Calculated properties

Formula & Symmetry & Theory & Plasma frequency ωp [eV] & Fermi-surface rms average of vF [×10⁵ m/s] & ρ·λ [×10⁻¹⁶ Ω m²] & Minimum plasma energy ħω_p [eV] & Largest intraband plasma frequency [eV] & Product of bulk resistivity and mean free path (ρ0λ) along the optimal axis [×10⁻¹⁶ Ω m²] \\
\hline
Nb13Pd3 & #38 & r2SCAN meta-GGA & 3.85 & 3.46 & 12.4 & 3.57 & 4.00 & 11.4 \\
La4Bi2AsSe & #10 & r²SCAN+rVV10 & 3.04 & 6.15 & 32.9 & 2.98 & 3.10 & 31.8 \\